ordered RhNiAs0.5P0.5 (No. 99) | GGA-PBEsol | softest optical mode frequency at q = 0 (negative if unstable) 102.1 cm^-1 | ab-plane electron-phonon resistivity at 300 K 13.78 μΩ·cm | ρ_c (phonon-limited, 300 K) 18.39 μΩ·cm | e-ph coupling constant 0.136 | electron MFP at 300 K 20.44 nm
La2Rh6BC (No. 225) | GGA-PBEsol | softest optical mode frequency at q = 0 (negative if unstable) 77.78 cm^-1
HgAs2 (No. 69) | PET-OMat-S (machine-learned potential) | softest optical mode frequency at q = 0 (negative if unstable) -49.92 cm^-1
BeZn4S5 (No. 119) | HISS | softest optical mode frequency at q = 0 (negative if unstable) 75.71 cm^-1